Q: What does RPBE//r2SCAN+rVV10 give for a neutral Al atom on Si's site in clean Si(001)-2×1, with its top layer of As (2.36 nm² cell) (remark: r2SCAN+rVV10 missed its lab check; includes a rearrangement of the surface)?
A: The E_seg, 9th → 3rd layer, under a dimer row (negative if favorable) is 0.20 eV.

Q: What does LAK on r2SCAN geometries give for an In atom (bonded to 6 O; 2.80 Å from the defect) at interstitial H (charge +1; as a hydroxyl; nearest metals Ga at 2.4 Å, In at 2.6 Å, In at 2.7 Å, In at 2.8 Å and In at 3.1 Å) in amorphous In-Ga-O with In:Ga = 3:1 (remark: such values missed their lab check, which had only other elements; a learned potential made the glass)?
A: The C_Q(¹¹⁵In) is -239 MHz.

Task: estimate the RPBE on rescaled rev-vdW-DF2 geometries result for outward H migration at the Si-terminated MoSi2(10-11) surface (hexagonal phase) (1.4 H/nm², subsurface (≤ 2.15 Å deep) → surface, most stable site of each) (remark: not checked against measurements).
Answer: overall activation energy (no ZPE) 0.00 eV

Task: estimate the r2SCAN + Landauer transport result for S at the Σ3 [1-10] symmetric tilt grain boundary with (111) boundary plane in bcc W (interstitial, 1.44 solute atoms/nm²) (remark: this method missed its lab check on pure metals' clean boundaries; may not be converged).
Answer: solute-induced increase in specific grain boundary resistance -0.23 fΩ m², specific resistance 1.24 fΩ m², mean reflection coefficient for electrons 51.2 % and ballistic Landauer conductance per unit area 0.4128 ×10¹⁵ S/m²

Task: estimate the r2SCAN on r2SCAN+rVV10 geometries result for a free-standing (100) film of 6 cation layers cut from polar orthorhombic (Pca21) ZrO2 (polar axis c, 1×2 cell, bare, doped with 1 N for O and 1 F for O per 51 Å² cell, dopants in the second cation layer) (remark: not checked against measurements; the doped film is only metastable).
Answer: N dopant solution energy vs. HF and NH3 taken in and H2O expelled 1.797 eV per N and vacuum-level offset of the doped film minus that of the undoped film (dopant-side face relative to the opposite face) -0.33 eV

Q: What does rev-vdW-DF2 give for an ordered monolayer of the alkyne C12H5F17 (R-C≡CH → RCC* + ½ H2, R = 1H,1H,2H,2H-perfluorodecyl) on pristine (111) facet of Al (3.63 molecules/nm², 1 per cell)?
A: The count of tail torsion angles in the gauche state is 0 per cell, the ⟨N_bonds⟩ (molecule–surface) is 2 per molecule and the average distance from the adsorbate's C to the surface Al atoms it is bonded to is 2.18 Å.

Q: What does r2SCAN give for a Ga atom (neighbours O at 1.82, 1.85, 1.86 and 1.87 Å; nearest metal Zn at 2.94 Å) in amorphous oxide with a metal composition of In:Ga:Zn = 5:1:6 (no defects, quench #7) (remark: not checked against measurements; a learned potential made the glass)?
A: The initial-state Ga 1s core-level shift (CLS) from the mean Ga binding energy in the defect-free film is -0.09 eV.

Task: estimate the transition-state theory on r2SCAN+rVV10 result for one N2 molecule in non-crystalline As2Se3 (at the bottleneck of one simulation cell, centered 2.2 Å from the nearest atom of the unperturbed glass, shortest guest–host contact N···As 2.96 Å) (remark: not checked against measurements; a learned potential made the glass; a lower path may be missing; uncertain by an order of magnitude or more; a real film may be far more permeable).
Answer: log10(P in mol/m/s/Pa) for the given cell, dilute-gas regime, 25 °C -30.1, log10(P in mol/m/s/Pa) for the given cell, dilute-gas regime, 200 °C -24.4 and log10(P in mol/m/s/Pa) for the given cell, dilute-gas regime, 400 °C -21.5

Q: What does rev-vdW-DF2 give for the reaction Ta(HN(CH3)2)(N(CH3)2)4(NH)* → Ta(N(CH3)2)4(NH)* + HN(CH3)2* on N-terminated ε-TaN(10-11) (remark: this method puts whole depositions too far uphill)?
A: The ΔrE for separately adsorbed species is -3.02 eV.

Q: What does binary-encounter-Bethe (BEB) theory on G0W0 levels//ωB97X-D3(BJ) give for gaseous ZnMe2(py) (name: dimethyl(pyridine)zinc) (remark: this method missed its lab check)?
A: The peak electron-impact total ionization cross section (TICS) is 22.5 Å².

Q: What does RPBE//r2SCAN+rVV10 give for the etch step (*N)2SiCl2 + HCl(g) → (*N)SiCl3 + *NH (HCl breaking the Si-N back bond; once the site has reacted with 1 HCl; the site also has a dative bond to *NH2) on β-Si3N4(0001) with Cl and NH coverages of 6.0 and 6.0 nm⁻² (1.50 nm² surface cell) (remark: r2SCAN+rVV10 missed its lab check on barriers; a barrierless path may exist; a higher saddle may lie on the way; includes the relief of any strain from the step before; other bonds change too; the saddle covers only a later part of the step)?
A: The ΔE‡ relative to the initial state of the path is 5.43 eV and the transition-state energy minus the sum of the isolated reactant energies is 3.00 eV.

Q: What does rev-vdW-DF2 give for H2 on Si-terminated IrSi(011) (cell axes b < a < c) pre-covered with 15.3 Si/nm² (surface cell area 1.57 nm²) (remark: this method missed its lab check on clean surfaces; a stray imaginary mode, so a lower structure may lie near; the layer is metastable)?
A: The adsorbate binding energy (negative = attractive) is -0.08 eV and the E_ads − E_ads(clean surface), positive if weaker is -0.02 eV.

Task: estimate the r2SCAN result for a Ga atom (bonded to 6 O; 3.74 Å from the defect) at an O vacancy holding two H (charge +2; as one H on metal and a hydroxyl; the missing O was bonded to 2 In and 2 Ga; nearest metals Ga at 1.9 Å, In at 2.2 Å, In at 2.3 Å, Ga at 3.3 Å and Ga at 3.5 Å) in amorphous In-Ga oxide (In:Ga = 2:1) (remark: not checked against measurements; a learned potential made the glass; without the cell's charged background, about 0.2 eV higher per unit of positive charge; with the core hole its sign may differ).
Answer: initial-state Ga 1s core-level shift (CLS) from the mean Ga binding energy in the defect-free film 0.12 eV and initial-state gallium 1s core-electron binding energy minus that of the same atom without the defect 0.01 eV

Q: What does LAK on r2SCAN geometries give for an O atom (bonded to 2 Ga and 1 Zn; 2.53 Å from the defect) at an O vacancy holding one H (charge -1; as H on metal; the missing O was bonded to 2 Ga and 1 Zn; nearest metals Zn at 1.8 Å, Ga at 1.8 Å, Ga at 2.4 Å, Ga at 3.0 Å and Ga at 3.2 Å) in amorphous Ga-Zn-O with Ga:Zn = 2:1 (remark: such values missed their lab check; a learned potential made the glass; it may ionize in a larger cell; metals trap two of the electrons)?
A: The NQCC C_Q for ¹⁷O is 4.96 MHz.

Q: What does rev-vdW-DF2//r2SCAN+rVV10 give for the reaction Hf(Me2amd)* + F* + H(Me2amd)(g) → Hf(Me2amd)2* + HF(g) (Me2amd = N,N'-dimethylacetamidinate) at the added Hf atom (originally bonded to 6 F) on HfF4(100) with an extra HfF4 formula unit (1.52 nm² surface cell) (remark: not checked against measurements)?
A: The reaction energy of the ligand's uptake is 0.02 eV.

Q: What does r2SCAN give for Zn_Al-Y_Al in 2H-AlN (ground-state structure at each charge state q) (remark: its two charges lie on unlike sites or axes; not checked against measurements)?
A: The charge-state transition level (0/−) referenced to the VBM is 0.73 eV, the pressure coefficient of ε(0/-1) − EV is 6 meV/GPa and the pressure derivative of the (0/-1) level depth below the conduction-band minimum is 36 meV/GPa.

Q: What does G0W0@ωB97X-D3(BJ)//ωB97X-D3(BJ) give for gaseous Mo(SiMe3)F5 (name: pentafluoro(trimethylsilyl)molybdenum) (remark: not checked against measurements)?
A: The binding energy of the occupied level numbered 1 from the HOMO, degenerate sets counted once is 9.8 eV, the binding energy of the occupied level numbered 2 from the HOMO, degenerate sets counted once is 11.9 eV, the binding energy of the occupied level numbered 3 from the HOMO, degenerate sets counted once is 13.7 eV, the binding energy of the occupied level numbered 4 from the HOMO, degenerate sets counted once is 14.0 eV, the binding energy of the occupied level numbered 5 from the HOMO, degenerate sets counted once is 14.3 eV and the binding energy of the occupied level numbered 6 from the HOMO, degenerate sets counted once is 14.6 eV.

Q: What does RPBE give for Zr substituting for Rh at the Σ5 (310)[001] symmetric tilt grain boundary in CsCl-type RhAl (one solute atom per 0.84 nm²) (remark: not checked against measurements)?
A: The Rice-Wang strengthening energy per solute atom (positive = strengthening, negative = embrittling), solute in its most stable site on either fracture surface is -0.08 eV.

Q: What does RPBE on r2SCAN geometries give for Ta-site Y in amorphous Ru37Ta37N26 (unweighted average over sites) (remark: not checked against measurements; a learned potential made the glass; some hops differ from the host atom's; only 2 sites gave a value; sites were chosen for an easy hop of the host's atom)?
A: The defect-pair binding energy with a neighbouring V_Ta (positive: attractive, negative: repulsive) is 0.01 eV and the Q − Q_self for the vacancy hop, with Ta as the self-diffusing atom (barrier difference less binding) is -1.10 eV.

Q: What does rev-vdW-DF2 give for the band of the Ir-H stretch of IrH bonded to 9 Ir (one mode per cell) at the reacting site after the step H2O → OH* + H* (H2O dissociates at a bond to H) on pristine Ir(111) slab (cell area 1.0 nm²) (remark: such values missed their lab check in r2SCAN+rVV10; the product may have lower forms)?
A: The harmonic vibrational wavenumber ν̃ is 2067 1/cm.

Q: What does harmonic transition-state theory on optB88-vdW//rev-vdW-DF2 give for the reaction C2H4* → CH2CH* + H* on Al/Cu-terminated η2-CuAl(001) (axes b < c < a) (remark: the same calculation in rev-vdW-DF2 missed its lab check on barriers)?
A: The log10 of the rate constant of the forward reaction in s⁻¹ at 200 °C is 0.5, the log10 of the rate constant of the forward reaction in s⁻¹ at 300 °C is 2.7, the log10 of the rate constant of the forward reaction in s⁻¹ at 400 °C is 4.3, the log10(k_rev/s⁻¹) at 300 °C, per site at unit coverages is 8.0 and the log10 of the reactive sticking coefficient at 300 °C is -1.5.

Task: estimate the PBEsol result for the band of the Si-O stretch of OH bonded to Si (mixed with the motion of the slab's own bonds; the 3rd highest in wavenumber of 3 such; one mode per cell) at the reacting site after the step O-H* + HfCl4 → O-HfCl3* + HCl on a-SiO2 (4.1 OH/nm²) (cell area 1.5 nm²) (remark: such values missed their lab check in r2SCAN+rVV10; one small patch, and a learned potential made the glass; the product may have lower forms).
Answer: harmonic vibrational wavenumber ν̃ 914 1/cm

Task: estimate the r2SCAN result for Mn at the bcc Mo Σ9 (221)[1-10] symmetric tilt GB (solute at the Mo site with the most free volume, 1 atom per 0.89 nm²) (remark: this method missed its lab check).
Answer: segregation energy from substitutional solution in bulk molybdenum (negative when the solute is bound) -0.34 eV

Task: estimate the PBEsol on r2SCAN geometries result for vacancy-mediated iridium diffusion in hafnium nitride HfN (Fm-3m) (on the Hf sublattice, in a pair with one Hf vacancy) (remark: the same calculation in r2SCAN missed its lab check).
Answer: diffusion activation energy at constant vacancy concentration 2.79 eV